Computed values

* Pb3CdS2Se2 in R3m, no. 160, -4.5% uniaxial strain along [11-20], other dimensions held: HSE06 hybrid DFT computed direct band gap 0.936 eV, elastic strain energy 16.06 meV atom⁻¹, uniaxial stress (tension positive) -4.638 GPa